Computed values

MACE-MPA-0 (machine-learned potential) run on Lu2SnTe (space group I-42d) finished: volume = 40.0 Å³/atom
PET-OMat-S (machine-learned potential) run on ordered Sn0.25Ge0.75S0.5Te0.5 (space group Cm, No. 8) finished: volume = 25.9 Å³/atom
PBEsol run on AlInB4SbAs5 (space group Cm, No. 8) finished: volume = 17.7 Å³/atom
PBEsol run on Na3Pb2Cl8 (space group P-1) finished: volume = 28.6 Å³/atom
r2SCAN run on In4GaN5 (space group I4/m) finished: volume = 12.1 Å³/atom
r2SCAN run on Na2NiSe2 (space group Cmc2_1, No. 36) finished: volume = 21.2 Å³/atom
PBEsol run on YGe (space group Pnma, No. 62) finished: volume = 22.0 Å³/atom
rev-vdW-DF2 run on Si5C3 (space group I-42m, No. 121) finished: volume = 12.5 Å³/atom